Calculated properties

Q: What does r²SCAN with a full core hole give for the O atom (of those within 4 Å) whose 1s level changes most at an O vacancy (charge +2) in amorphous InGaZnO4 of low density (5.24 g/cm³) (remark: such values missed their lab check; a learned potential made the glass; most sites include a lasting rearrangement of the glass)?
A: The ⟨E_onset⟩ of the O K edge (mean of 16 sites, σ_abs = 0.25 Mb, broadening 1 eV, aligned to exp. ZnO peak) is 531.70 eV, the photon energy at which the O K-edge absorption cross-section rises to 0.25 Mb (lowest of 16 sites, 1 eV broadening, calibrated on the experimental ZnO peak) is 530.68 eV, the maximum O K-edge absorption onset over 16 sites (cross-section threshold 0.25 Mb, 1 eV broadening, calibrated to the measured ZnO peak) is 532.52 eV, the 1σ spread in the O K-edge onset energy across 16 sites is 0.57 eV, the centroid of the O K-edge X-ray absorption spectrum between 528 and 548 eV, broadened by 1 eV, aligned to the experimental peak of ZnO and averaged over 16 sites is 538.45 eV and the O K-edge absorption centroid (528–548 eV, 1 eV broadening, calibrated to the measured ZnO peak, minimum over 16 sites) is 538.12 eV.